DFT results

DFT (r2SCAN) run on monoclinic Sc2Cr4Al3C3 (C2/c) finished: elastic modulus c44 = 107 GPa, elastic modulus c55 = 104 GPa, elastic modulus c66 = 128 GPa, elastic modulus c15 = 1.2 GPa, elastic modulus c25 = 0.5 GPa, elastic modulus c35 = -1.5 GPa
DFT (r2SCAN) run on orthorhombic Nb12Bi3Sb (Pmmm) finished: elastic modulus c44 = 59.7 GPa, elastic modulus c55 = 59.6 GPa, elastic modulus c66 = 59.2 GPa
DFT (r2SCAN) run on Fe4RhIr (C2/m) finished: elastic modulus c46 = 2.5 GPa
DFT (r2SCAN) run on tetragonal Hf3Pd4In (P4/mmm) finished: elastic modulus c11 = 220 GPa, elastic modulus c12 = 106 GPa, elastic modulus c13 = 136 GPa, elastic modulus c33 = 159 GPa, elastic modulus c44 = 44.8 GPa, elastic modulus c66 = 13.7 GPa
DFT (r2SCAN) run on trigonal HfZr3C2S2 (P3m1) finished: elastic modulus c11 = 318 GPa, elastic modulus c12 = 91.2 GPa, elastic modulus c13 = 106 GPa, elastic modulus c33 = 336 GPa, elastic modulus c44 = 143 GPa, elastic modulus c14 = 1.4 GPa
DFT (r2SCAN) run on tetragonal CaZn2Ga2 (I4/mmm) finished: elastic modulus c11 = 108 GPa, elastic modulus c12 = 21.7 GPa, elastic modulus c13 = 54.9 GPa, elastic modulus c33 = 104 GPa, elastic modulus c44 = 35.5 GPa, elastic modulus c66 = 35.7 GPa
r2SCAN+rVV10 run on rhombohedral InS (R-3m) finished: elastic modulus c11 = 79.1 GPa, elastic modulus c12 = 28.9 GPa, elastic modulus c13 = 14.0 GPa, elastic modulus c33 = 37.4 GPa, elastic modulus c44 = 10.9 GPa, elastic modulus c14 = 0.7 GPa
r2SCAN+rVV10 run on triclinic C10H7Cl2NO (P-1) finished: elastic modulus c44 = 5.6 GPa, elastic modulus c55 = 6.5 GPa, elastic modulus c66 = 4.8 GPa, elastic modulus c14 = 1.0 GPa, elastic modulus c15 = 1.7 GPa, elastic modulus c16 = 1.1 GPa
DFT (r2SCAN) run on hexagonal Sc3NiGa3Ge2 (P-62m) finished: elastic modulus c11 = 151 GPa, elastic modulus c12 = 80.1 GPa, elastic modulus c13 = 62.7 GPa, elastic modulus c33 = 194 GPa, elastic modulus c44 = 83.5 GPa
DFT (r2SCAN) run on monoclinic RbMn(CN)3 (P21/c) finished: elastic modulus c44 = 9.0 GPa, elastic modulus c55 = 6.7 GPa, elastic modulus c66 = 23.2 GPa, elastic modulus c15 = 0.0 GPa, elastic modulus c25 = 0.7 GPa, elastic modulus c35 = -2.3 GPa
DFT (r2SCAN) run on YScPd2Ga2 (P-3m1) finished: elastic modulus c11 = 202 GPa, elastic modulus c12 = 105 GPa, elastic modulus c13 = 66.4 GPa, elastic modulus c33 = 107 GPa, elastic modulus c44 = 31.0 GPa, elastic modulus c14 = 3.0 GPa
DFT (r2SCAN) run on triclinic LiSrP3O9 (P-1) finished: elastic modulus c24 = -5.6 GPa, elastic modulus c25 = 2.3 GPa, elastic modulus c26 = -1.1 GPa, elastic modulus c34 = -8.2 GPa, elastic modulus c35 = 11.1 GPa, elastic modulus c36 = 6.3 GPa
DFT (r2SCAN) run on rhombohedral Sc2CrHfS6 (R3) finished: elastic modulus c11 = 127 GPa, elastic modulus c12 = 59.9 GPa, elastic modulus c13 = 58.2 GPa, elastic modulus c33 = 134 GPa, elastic modulus c44 = 38.9 GPa, elastic modulus c14 = -2.3 GPa
r2SCAN+rVV10 run on orthorhombic La5Bi4Se (Immm) finished: elastic modulus c11 = 98.0 GPa, elastic modulus c12 = 15.0 GPa, elastic modulus c13 = 56.9 GPa, elastic modulus c22 = 139 GPa, elastic modulus c23 = 14.7 GPa, elastic modulus c33 = 97.6 GPa
DFT (r2SCAN) run on tetragonal Y2Pt4AgAl3 (P-4m2) finished: elastic modulus c11 = 160 GPa, elastic modulus c12 = 129 GPa, elastic modulus c13 = 117 GPa, elastic modulus c33 = 169 GPa, elastic modulus c44 = 33.3 GPa, elastic modulus c66 = 71.6 GPa
DFT (r2SCAN) run on monoclinic Y4Al2S (C2/m) finished: elastic modulus c44 = 51.6 GPa, elastic modulus c55 = 45.0 GPa, elastic modulus c66 = 67.2 GPa, elastic modulus c15 = 4.5 GPa, elastic modulus c25 = 6.3 GPa, elastic modulus c35 = -2.5 GPa
r2SCAN+rVV10 run on Sr2SnSe3 (C2/c) finished: elastic modulus c46 = -1.4 GPa
DFT (r2SCAN) run on tetragonal Pd5Au4Zn (P4/mmm) finished: elastic modulus c11 = 198 GPa, elastic modulus c12 = 134 GPa, elastic modulus c13 = 162 GPa, elastic modulus c33 = 189 GPa, elastic modulus c44 = 76.9 GPa, elastic modulus c66 = 45.8 GPa
DFT (r2SCAN) run on monoclinic Hf3Ti4Sn2 (C2/m) finished: elastic modulus c44 = 103 GPa, elastic modulus c55 = 55.8 GPa, elastic modulus c66 = 85.2 GPa, elastic modulus c15 = 0.7 GPa, elastic modulus c25 = 11.2 GPa, elastic modulus c35 = -7.2 GPa
DFT (r2SCAN) run on monoclinic Ca2Ru2Si2B (C2/m) finished: elastic modulus c11 = 124 GPa, elastic modulus c12 = 59.5 GPa, elastic modulus c13 = 51.0 GPa, elastic modulus c22 = 196 GPa, elastic modulus c23 = 56.0 GPa, elastic modulus c33 = 179 GPa
DFT (r2SCAN) run on tetragonal La2ScPt4Zn3 (P-4m2) finished: elastic modulus c11 = 140 GPa, elastic modulus c12 = 90.1 GPa, elastic modulus c13 = 98.6 GPa, elastic modulus c33 = 170 GPa, elastic modulus c44 = 23.7 GPa, elastic modulus c66 = 39.5 GPa
r2SCAN+U run on SrCoAs2O7 (P21/c) finished: elastic modulus c11 = 119 GPa, elastic modulus c12 = 49.6 GPa, elastic modulus c13 = 40.7 GPa, elastic modulus c22 = 106 GPa, elastic modulus c23 = 33.9 GPa, elastic modulus c33 = 90.0 GPa
r2SCAN+rVV10 run on tetragonal AgCuPSe4 (I-4) finished: elastic modulus c16 = -5.1 GPa
DFT (r2SCAN) run on ZrAgInAl (Pmmm) finished: elastic modulus c11 = 165 GPa, elastic modulus c12 = 75.6 GPa, elastic modulus c13 = 73.3 GPa, elastic modulus c22 = 162 GPa, elastic modulus c23 = 76.1 GPa, elastic modulus c33 = 165 GPa
DFT (r2SCAN) run on orthorhombic Ni4InSb (Cmcm) finished: elastic modulus c44 = 58.5 GPa, elastic modulus c55 = 84.5 GPa, elastic modulus c66 = 67.5 GPa
DFT (r2SCAN) run on hexagonal LaPdIn (P-62m) finished: elastic modulus c11 = 106 GPa, elastic modulus c12 = 57.0 GPa, elastic modulus c13 = 74.5 GPa, elastic modulus c33 = 96.3 GPa, elastic modulus c44 = 37.9 GPa
r2SCAN+rVV10 run on tetragonal Bi2OS2 (P4/nmm) finished: elastic modulus c11 = 147 GPa, elastic modulus c12 = 77.8 GPa, elastic modulus c13 = 37.1 GPa, elastic modulus c33 = 87.1 GPa, elastic modulus c44 = 15.6 GPa, elastic modulus c66 = 79.6 GPa
DFT (r2SCAN) run on monoclinic MgZn2Se3 (Cc) finished: elastic modulus c46 = -9.3 GPa
DFT (r2SCAN) run on trigonal Ba3ZrTi2O9 (P-3m1) finished: elastic modulus c11 = 325 GPa, elastic modulus c12 = 101 GPa, elastic modulus c13 = 97.0 GPa, elastic modulus c33 = 325 GPa, elastic modulus c44 = 109 GPa, elastic modulus c14 = 5.3 GPa
r2SCAN+rVV10 run on CrP2S7 (C2) finished: elastic modulus c46 = -0.2 GPa
DFT (r2SCAN) run on monoclinic Au2P3 (C2/m) finished: elastic modulus c11 = 217 GPa, elastic modulus c12 = 54.7 GPa, elastic modulus c13 = 65.0 GPa, elastic modulus c22 = 173 GPa, elastic modulus c23 = 81.9 GPa, elastic modulus c33 = 108 GPa
DFT (r2SCAN) run on monoclinic Y2MgRhO6 (P21/c) finished: elastic modulus c44 = 104 GPa, elastic modulus c55 = 69.6 GPa, elastic modulus c66 = 97.1 GPa, elastic modulus c15 = -1.2 GPa, elastic modulus c25 = -5.5 GPa, elastic modulus c35 = 8.6 GPa